Simulation summary

NaCoPu<sub>2</sub>O<sub>8</sub> (Cmmm, orthorhombic); r2SCAN meta-GGA; net moment: 0.0 μB per atom
PuOsB<sub>4</sub> (Pbam, orthorhombic); r2SCAN meta-GGA; mean Bader basin volume (Pu): 16.2 Å³; mean Bader basin volume (Os): 14.7 Å³; mean Bader basin volume (B): 7.7 Å³
Cu<sub>2</sub>AuZnAl (P2<sub>1</sub>/m, monoclinic); r2SCAN meta-GGA; electrons per atom (filled shells, Cu 3d): 9.8; band centre from the Fermi level (filled shells, Cu 3d): -3.20 eV; electrons per atom (filled shells, Au 5d): 9.7; band centre from the Fermi level (filled shells, Au 5d): -5.62 eV; electrons per atom (filled shells, Zn 3d): 10; band centre from the Fermi level (filled shells, Zn 3d): -7.55 eV
Hf<sub>4</sub>Zr<sub>2</sub>Ga<sub>3</sub>N<sub>3</sub> (C2/c, monoclinic); r2SCAN meta-GGA; volume: 16 Å³ per atom
Y<sub>2</sub>Ir<sub>7</sub> (R-3m, rhombohedral); r2SCAN meta-GGA; nearest neighbours (Ir–Ir): 2.61 Å; nearest neighbours (Y–Ir): 3.01 Å
Sm<sub>2</sub>Co<sub>5</sub>B<sub>2</sub> (Cmcm, orthorhombic); r2SCAN meta-GGA; nearest neighbours (Co–B): 2.01 Å; nearest neighbours (Co–Co): 2.50 Å; nearest neighbours (Sm–Co): 2.87 Å
CrCoRh<sub>2</sub> (I4/mmm, tetragonal); r2SCAN meta-GGA; magnetisation: 0.049 T; spin polarisation at Fermi level: -37 %
SrBi (P63/mmc); r2SCAN+rVV10; electrons per atom (filled shells, Bi 6s): 1.8; band centre from the Fermi level (filled shells, Bi 6s): -10.06 eV; electrons per atom (filled shells, Bi 6p): 4.4; band centre from the Fermi level (filled shells, Bi 6p): -1.40 eV
Ba2SrZr2O7 (I4/mmm); r2SCAN meta-GGA; r2SCAN gap without the coupling: 3.81 eV
Tl<sub>3</sub>YSb<sub>2</sub>S<sub>6</sub> (C2/m, monoclinic); r2SCAN+rVV10; field gradient Vzz (Y): 2.55 ×10²¹ V/m²; field gradient's asymmetry (Y): 0.11; field gradient Vzz (Sb): -0.74 ×10²¹ V/m²; field gradient's asymmetry (Sb): 0.17; quadrupole coupling size (Sb): 9.67 MHz; highest NQR line (Sb): 2.88 MHz
Cs<sub>3</sub>HBr<sub>2</sub> (P-3m1, trigonal); r2SCAN+rVV10; distance to the next valence band: 1.69 eV
C<sub>12</sub>H<sub>8</sub>AgF<sub>3</sub>N<sub>2</sub>O<sub>4</sub>S (P-1, triclinic); r2SCAN+rVV10; nearest neighbours (Ag–N): 2.21 Å
Pu<sub>2</sub>BrF<sub>4</sub> (R-3m, rhombohedral); r2SCAN meta-GGA; calculated band gap: 0.0 eV
Li<sub>2</sub>CdFeF<sub>6</sub> (P1, triclinic); r2SCAN+U shifted to the HSE06 gap; refractive index at long wavelengths: 1.51; electronic permittivity: 2.30; refractive index at 589 nm: 1.53; birefringence at long wavelengths: 0.009; birefringence at 589 nm: 0.010; Abbe number: 61
Mn<sub>3</sub>FeSi<sub>4</sub> (R3, rhombohedral); r2SCAN meta-GGA; electrons per atom (filled shells, Mn 3d): 6.0; band centre from the Fermi level (filled shells, Mn 3d): -2.49 eV; electrons per atom (filled shells, Fe 3d): 7.0; band centre from the Fermi level (filled shells, Fe 3d): -2.48 eV; electrons per atom (filled shells, Si 3p): 2.9; band centre from the Fermi level (filled shells, Si 3p): -4.88 eV
Ti<sub>4</sub>CuAg (P4/mmm, tetragonal); r2SCAN meta-GGA; interband ε2 (0.5 eV): 65; interband ε2 (0.75 eV): 45; interband ε2 (1 eV): 33; interband ε2 (1.25 eV): 35; interband ε2 (1.5 eV): 31; interband ε2 (2 eV): 29